Calculated properties

Calculations on Ga$_4$PBi$_3$ in P$\bar{4}$3m with rSCAN yield a ΔH$_f$ of -0.1 eV per atom. With r2SCAN meta-GGA, we obtain for a (100)-oriented Ga$_2$BN$_3$ surface in Imm2 (8.8 Å film) an electron affinity χ of 3.3 eV. With r2SCAN+rVV10, we obtain for TaNb$_3$Ni$_2$Si$_4$ in Cm a ΔH$_f$ of -0.8 eV per atom. With HSE06 hybrid DFT, we obtain for a (110)-oriented ScAuZnIn surface in F$\bar{4}$3m (7.0 Å film) an electron work function of 4.2 eV. Calculations on MgLaCuAsP in Cm with PET-MAD-S 1.6 (machine-learned potential) yield a cell volume per atom of 21 Å3/atom. Calculations on a rhodium substitutional on iridium in FeIr$_3$ in Pm$\bar{3}$m (1 in 24) with DFT (PBEsol) (remark: doubtful) yield a N(E) within ~0.4 eV of E$_F$ of 1.099 states/eV per atom, a spin polarization near the Fermi level of 0.06 %, a total magnetization of the cell of 0.146 μB and a maximum site-projected spin moment of 2.347 μB. Calculations on a niobium substitutional on tantalum (site 1 of 2) in Ta$_2$WMoC$_4$ in P3m1 (1 in 8) with vdW-DF3-opt2 yield a N(E) within ~0.4 eV of E$_F$ of 0.494 states/eV per atom. With HSE06 hybrid DFT, we obtain for a sheet of WMoS$_3$Se a calculated largest eigenvalue gap in the neighborhood of the Fermi level of 2.266 eV and a calculated electronic gap between occupied and empty levels of 2.266 eV. Calculations on RhPtGe2 in Pmn21 with PET-OMat-S (machine-learned potential) yield a bulk elastic modulus of 153 GPa. Calculations on a neutral missing platinum atom in Pt$_2$CuAl in Pmmm (32-atom cell) with HSE06 hybrid DFT yield a N(E) within ~0.4 eV of E$_F$ of 0.200 states/eV per atom. With HSE06+D3, we obtain for a sheet of Bi2Sb2S3Te3 in P2/m (2 layers) a calculated electronic band gap of 0.5 eV. Calculations on a (110)-oriented Fr$_2$Pd$_3$Te$_4$ surface in Fmmm (11.9 Å film) with r2SCAN meta-GGA yield an electron affinity χ of 3.2 eV. With r2SCAN meta-GGA, we obtain for a neutral nickel-on-tantalum antisite in Ta$_2$Pd$_9$Ni in P4/mmm (48-atom cell) a spin polarization near the Fermi level of -34.79 % and a maximum site-projected spin moment of 1.335 μB. Calculations on Mg$_3$Y$_3$Zn$_2$Al in P31m with HSE06 hybrid DFT yield a N(E) within ~0.4 eV of E$_F$ of 0.483 states/eV per atom. With PET-MAD-S 1.6 (machine-learned potential), we obtain for RaPtBr$_6$ in R$\bar{3}$m a modulus of rigidity (Hill average) of 10.59 GPa, a Young's modulus (Voigt–Reuss–Hill average) of 27.23 GPa, an elastic constant C$_{11}$ of 25.33 GPa, an elastic constant C$_{12}$ of 12.40 GPa, an elastic constant C$_{13}$ of 18.44 GPa and an elastic constant C$_{33}$ of 62.04 GPa. Calculations on a (001)-oriented La$_4$Zn$_2$O surface in I4/mmm (7.3 Å film) with HSE12 (remark: doubtful: it includes the strain energy of another functional's geometry) yield a surface energy σ of 0.7 J/m². With PET-OMat-S (machine-learned potential), we obtain for SrPd2ZnAl in I-4m2 a modulus of rigidity (Hill average) of 17.63 GPa, a Young's modulus (Voigt–Reuss–Hill average) of 48.71 GPa, an elastic constant C$_{11}$ of 87.76 GPa, an elastic constant C$_{12}$ of 48.53 GPa, an elastic constant C$_{13}$ of 64.43 GPa and an elastic constant C$_{33}$ of 90.09 GPa. Calculations on the (111) surface of Cu3Sn in Pm-3m (8.8 Å film) with DFT (PBEsol) yield a surface energy σ of 0.9 J/m². With DFT (PBEsol), we obtain for a neutral carbon interstitial in AgCu$_7$ in Cmmm (32-atom cell, Cu-rich) a defect formation energy of 2.3 eV. Calculations on a (100)-oriented RaMnSbF surface in P4/nmm (4.5 Å film) with HSE03 (remark: not the ground state) yield a calculated electronic band gap of 0.0 eV. With optB88-vdW, we obtain for a (010) film of Y$_2$NiGe (about 8 Å thick (on the ordered crystal's own axes), with Pt for the outermost Ni) an electron work function of 3.2 eV. Calculations on a neutral zinc-on-rhodium antisite in RhZn$_7$ in Fm$\bar{3}$m (32-atom cell, Zn-rich) with DFT (PBEsol) yield a defect formation energy of 0.2 eV. With DFT (PBEsol), we obtain for Ti$_4$IrRh in P4/mmm (remark: without LO-TO splitting) a highest-frequency Γ mode without LO–TO splitting of 355 cm-1. With HSE06+D3, we obtain for a sheet of YBiO$_2$I$_2$ in P4mm (1 layer) a calculated electronic band gap of 2.7 eV.